Calculated properties

Task: estimate the HSE06 result for the point defect Mo(In) in L12 Pt3In (sublattice concentration 1/8).
Answer: substitution energy 0.2 eV

Q: What does HSEsol give for Nb2W3Mo4 [P-3m1]?
A: The density of states N(E) averaged over approximately E_F ± 0.2 eV is 0.319 states/eV per atom.

Task: estimate the AM05 result for the point defect Sn(Al) (next to 8 Al, 2 Cu and 2 Ti) in tetragonal TiAgCuAl9 [P4mm, #99] (sublattice concentration 1/36) (remark: doubtful: it includes the strain energy of another functional's geometry).
Answer: substitution energy 1.0 eV

Task: estimate the r2SCAN result for monoclinic ordered Zr0.5Ti0.5Te2 [P2/m, #10].
Answer: density of states N(E) averaged over approximately E_F ± 0.4 eV 0.390 states/eV per atom

Q: What does r2SCAN give for tetragonal ScBiSe [P4/nmm, #129]?
A: The a-axis lattice constant is 3.887 Å and the lattice constant c is 10.20 Å.

Task: estimate the r2SCAN result for Pd4Au3In2 [C2/m].
Answer: average volume per atom 17 Å³/atom

Task: estimate the r2SCAN+D3(BJ)-ATM result for the neutral point defect Ag(V) in tetragonal VAgAl2 [P4/mmm, #123] (32-atom cell, μ_i = μ_i(pure element)).
Answer: defect formation energy 1.1 eV

Task: estimate the HSE06 result for a (110) slab of tetragonal Y4ScSe4 [I4/m, #87] (t_film = 6.2 Å).
Answer: density of states N(E) averaged over approximately E_F ± 0.2 eV 0.470 states/eV per atom

Task: estimate the HSE06 result for a (101) slab of tetragonal Zr2Ge [I4/mcm, #140] (t_film = 10.4 Å).
Answer: computed bandgap 0.0 eV

Q: What does HSE06 give for triclinic Li3Hg2In3SeS7 [P1, #1]?
A: The computed bandgap is 2.3 eV.

Task: estimate the HSE06 result for a (010) slab of monoclinic KAsF6 (potassium hexafluoroarsenate) [C2/m, #12] (t_film = 11.5 Å).
Answer: computed bandgap 8.3 eV

Q: What does r2SCAN+rVV10 give for a (100) slab of tetragonal CaNiSb2 [P4/nmm, #129] (t_film = 8.6 Å)?
A: The surface energy σ is 0.8 J m-2.

Q: What does PBEsol give for monoclinic Pd3AgHg3 [C2/m, #12]?
A: The density of states N(E) averaged over approximately E_F ± 0.4 eV is 0.280 states/eV per atom.

Task: estimate the HISS result for tetragonal V2MoSi2 [P4/mbm, #127].
Answer: computed bandgap 0.0 eV

Task: estimate the PBEsol result for the neutral point defect V(Zr) (6-fold site) in monoclinic Zr10CrSb4As [C2, #5] (calculated in a cell of 32 atoms) (remark: doubtful: the average over energy may be far from the value at the Fermi level itself, and can even change the other way).
Answer: density of states N(E) averaged over approximately E_F ± 0.4 eV 0.828 states/eV per atom

Task: estimate the r2SCAN result for orthorhombic PtCuAl6 [Pmmm, #47].
Answer: a-axis lattice constant 2.776 Å, cell parameter along the b axis 5.621 Å and lattice constant c 7.671 Å

Task: estimate the PBEsol result for a (001) slab of monoclinic CdGa2GeO6 [C2/c, #15] (t_film = 10.5 Å).
Answer: valence band maximum below the vacuum level 7.1 eV

Task: estimate the PBEsol result for the (001) surface of BaCdS2 [Pnma] (20.7 Å film).
Answer: electron affinity 4.3 eV

Task: estimate the r2SCAN result for hexagonal Zr2Sn [P63/mmc, #194].
Answer: E_form -0.5 eV atom⁻¹

Task: estimate the HSE06 result for Ta4GaTeSe3S4 [R3m].
Answer: E_form -1.0 eV atom⁻¹

Q: What does B3PW91 give for the neutral point defect V(N) (site 4 of 8) in monoclinic In6GaAlN8 [Cm, #8] (calculated in a cell of 32 atoms) (remark: doubtful)?
A: The total spin magnetic moment of the cell is 0.000 μB and the highest spin magnetic moment among all atomic sites is 0.000 μB.

Q: What does PBEsol give for the (10-10) surface of NbFe3Ga2 [P-3m1] (10.7 Å film)?
A: The total magnetic moment per atom is 0.3 μB per atom.

Task: estimate the HSE06 result for the point defect Bi(W) (site 1 of 3) in monoclinic Ta3W3Mo [Cm, #8] (sublattice concentration 1/12).
Answer: density of states N(E) averaged over approximately E_F ± 0.4 eV 0.528 states/eV per atom

Q: What does r2SCAN give for the (11-20) surface of ZrTa2SiC4 [P3m1] (5.0 Å film) (remark: doubtful: the gap is so narrow that the bands may be crossed or inverted)?
A: The computed direct gap E_g,dir is 0.120 eV.